Formula, Case, Method, Remark, Result
bare Pt(111), "N atom (in C2H6N; bonded to 2 C, and to 2 Pt of the surface) of the adsorbed product of the step Ti(NMe2)4 → Ti(NMe2)3* + NMe2*, coverage 0.94 per nm²", r2SCAN ΔSCF on r2SCAN+rVV10 geometries, "its lab check passed, but had no case like this; the program warned about the relaxation's electronic state; the product may have lower forms", "core-level N 1s binding energy (from the Fermi level, calibrated to one measured line) 398.47 eV"
β-Si3N4(0001) with 6.0 OH and 6.0 NH per nm², "surface N atom (bonded to 2 H and 2 Si; donating 2 H bonds to O; 1.3 Å below the adsorbate-free surface's top heavy atom) beside intact adsorbed AlMe2Cl, coverage 0.67 per nm²", HSE06 ΔSCF on r2SCAN+rVV10 geometries, "its lab check passed, but had no case like this; the surface is metastable, as it has a lower form; a bond of the surface opens", "core-level N 1s binding energy (from the vacuum level of the adsorbate-free surface, calibrated to one measured line) 405.42 eV; core-level N 1s binding-energy shift (relative to the substrate's own line) 2.52 eV"
p(2×2) asymmetric-dimer reconstruction of clean Ge(100), "N atom (in C8H24N4Ta; bonded to 2 C and Ta; N-C 1.45 to 1.46 Å, N-Ta 1.97 Å) of reacted Ta(NMe2)5 (split into C8H24N4Ta (on Ge) and C2H6N (on Ge)), coverage 0.78 × 10¹⁴ cm⁻²", PBEsol ΔSCF on r2SCAN+rVV10 geometries, "its lab check passed, but had no case like this; other products may be lower", "core-level N 1s binding energy (from the vacuum level of the adsorbate-free surface, calibrated to one measured line) 403.68 eV"
"TiN(111), with a full layer of NH in the places of the next N", "surface N atom (bonded to 3 Ti, and to Zr of the adsorbate; level with the adsorbate-free surface's top heavy atom) beside the adsorbed product of the step N-H* + ZrCl4 → N-ZrCl3* + HCl, coverage 1.08 per nm²", RPBE ΔSCF on r2SCAN+rVV10 geometries, "its lab check passed, but had no case like this; an idealized termination; the product may have lower forms", "core-level N 1s binding energy (from the Fermi level, calibrated to one measured line) 396.01 eV; core-level N 1s binding-energy shift (relative to the substrate's own line) -1.21 eV"
clean (10-10)-oriented GaN surface, "N atom (in C6H16NSi; bonded to 2 C and Si, and to Ga of the surface) of reacted SiH3(NiPr2) (split into C6H16NSi (on Ga and N) and H (on Ga)), coverage 1.01 × 10¹⁴ cm⁻²", HSE06 ΔSCF on r2SCAN+rVV10 geometries, "its lab check passed, but had no case like this; other products may be lower", "core-level N 1s binding energy (from the vacuum level of the adsorbate-free surface, calibrated to one measured line) 404.46 eV; core-level N 1s binding-energy shift (relative to the substrate's own line) 2.67 eV"
"Si(100)-(2×1), with one OH and one H on each dimer, and every OH on the same side of the row", "N atom (in C4H12NSi; bonded to 2 C and Si; accepting an H bond from O) of the adsorbed product of the step O-H* + SiH2(NEt2)2 → O-SiH2(NEt2)* + HNEt2, coverage 0.85 per nm²", HSE06 ΔSCF on r2SCAN+rVV10 geometries, "its lab check passed, but had no case like this; the surface is metastable, as it has a lower form; the product may have lower forms", "core-level N 1s binding energy (from the vacuum level of the adsorbate-free surface, calibrated to one measured line) 403.50 eV"
a-HfO2/a-SiO2 between TiN(001) electrodes with 1.7 extra O atoms per nm², added N atom (bonded to 1 Si at 1.67 Å and 1 Ti at 1.72 Å with an angle of 157°; 2.1 Å into the amorphous SiO2 from the electrode's outer plane) at N on O's site (2.1 Å into the amorphous SiO2 from the electrode's outer plane) in a stack, PBEsol ΔSCF on r2SCAN geometries, "atoms' shifts narrowly missed their lab check; one small model of the interface; the stack has a lower, rebuilt form", "core-level N 1s binding energy (from the Fermi level, calibrated to one measured line) 395.45 eV; core-level N 1s binding-energy shift (relative to the mean line inside the electrode without the defect) -1.95 eV; initial-state part of the N 1s shift (relative to the mean line inside the electrode without the defect) -2.44 eV; final-state (screening) part of the N 1s shift (relative to the mean line inside the electrode without the defect) 0.49 eV"
Al2O3 on InGaZn4O7 (both amorphous), "added N atom (bonded to 2 Ga at 1.90 Å, 1 Al at 1.90 Å and 1 Zn at 2.06 Å; 0.9 Å into the amorphous InGaZn4O7 from the interface) at an O vacancy with added N (charge -1; 0.9 Å into the amorphous InGaZn4O7 from the interface) in a stack", HSE06 ΔSCF, atoms' shifts narrowly missed their lab check; one small model of the interface, "core-level N 1s binding energy (from the valence band maximum of amorphous InGaZn4O7, calibrated to one measured line) 393.98 eV"
monoclinic HfO2(-111) fluorinated to 18.3 F atoms/nm², "N atom (bonded to 2 C and Hf, and to Hf of the surface) of intact adsorbed Hf(NEtMe)4, coverage 0.76 × 10¹⁴ cm⁻²", HSE06 ΔSCF on r2SCAN+rVV10 geometries, "its lab check passed, but had no case like this; the surface is metastable, as it has a lower form; a bond of the surface opens", "core-level N 1s binding energy (from the vacuum level of the adsorbate-free surface, calibrated to one measured line) 405.23 eV"
nitrided SiO2 on Si0.75Ge0.25(110) coherently strained to Si, N atom (bonded to 3 Si at 1.72 to 1.75 Å; 0.0 Å from the defect's centre; 0.2 Å into the Si0.75Ge0.25 from the interface) at an N dangling bond (backed by two Si) (charge 0; spin moment 1 μB; 0.2 Å into the Si0.75Ge0.25 from the interface) in a stack, HSE06 ΔSCF, atoms' shifts narrowly missed their lab check; one small model of the interface; the mean of any spin-split line; the defect has rebonded away from its first site, "core-level N 1s binding energy (from the valence band maximum of Si0.75Ge0.25, calibrated to one measured line) 397.16 eV"
pristine (10-10)-oriented slab of wurtzite-phase ZnO, "N atom (in C2H6N; bonded to 2 C, and to 2 Zn of the surface) of the adsorbed product of the step Sn(NMe2)4 → Sn(NMe2)3* + NMe2*, coverage 0.75 × 10¹⁴ cm⁻²", r2SCAN ΔSCF on r2SCAN+rVV10 geometries, "its lab check passed, but had no case like this; the product may have lower forms", "core-level N 1s binding energy (from the vacuum level of the adsorbate-free surface, calibrated to one measured line) 403.00 eV"
OH-terminated β-Ga2O3(010) with 5.8 terminal and 5.8 bridging hydroxyls per nm², "N atom (in C11H25HfN3; bonded to H, 2 C and Hf; donating an H bond to O) of reacted HfCp(NMe2)3 (turned into C11H25HfN3 (with H2 from the slab, on O)), coverage 0.73 × 10¹⁴ cm⁻²", HSE06 ΔSCF on r2SCAN+rVV10 geometries, "its lab check passed, but had no case like this; other products may be lower", "core-level N 1s binding energy (from the vacuum level of the adsorbate-free surface, calibrated to one measured line) 405.04 eV"
adsorbate-free Mo(110), "N atom (in C8H20N2Si; bonded to 2 C and Si, and to Mo of the surface) of reacted SiH2(NEt2)2 (split into C8H21N2Si (on Mo) and H (on Mo)), coverage 0.65 × 10¹⁴ cm⁻²", RPBE ΔSCF on r2SCAN+rVV10 geometries, "its lab check passed, but had no case like this; other products may be lower", "core-level N 1s binding energy (from the Fermi level, calibrated to one measured line) 398.78 eV"
adsorbate-free Co(0001), "N atom (in CH3N; bonded to C, and to 3 Co of the surface) of the adsorbed product of the step NMe2* → NMe* + CH3* (earlier: NMe2 is adsorbed alone), coverage 1.19 × 10¹⁴ cm⁻²", RPBE ΔSCF on r2SCAN+rVV10 geometries, "its lab check passed, but had no case like this; the product may have lower forms", "core-level N 1s binding energy (from the Fermi level, calibrated to one measured line) 397.06 eV"
α-cristobalite SiO2(101) with 4.9 F per nm², "N atom (bonded to 2 C and Sn; one of 3 alike) of intact adsorbed Sn(NMe2)4, coverage 0.61 per nm²", r2SCAN ΔSCF on r2SCAN+rVV10 geometries, "its lab check passed, but had no case like this", "core-level N 1s binding energy (from the vacuum level of the adsorbate-free surface, calibrated to one measured line) 404.19 eV"
adsorbate-free Cu(111), "N atom (bonded to H, N and C, and to Cu of the surface) of intact adsorbed tBuNHNH2, coverage 1.14 × 10¹⁴ cm⁻²", r2SCAN ΔSCF on r2SCAN+rVV10 geometries, "its lab check passed, but had no case like this", "core-level N 1s binding energy (from the Fermi level, calibrated to one measured line) 400.55 eV"